DFT results

Crystal & System & Theory & Remark & ¹⁷O quadrupole coupling constant (C_Q) [MHz] \\
\hline
InGaZnO$_4$ with an amorphous structure & O atom (bonded to 2 In, 1 Ga and 1 Zn at 1.94 to 2.20 Å), no defects, quench #5 & r2SCAN with semicore states & such values missed their lab check; a learned potential made the glass & -2.01 \\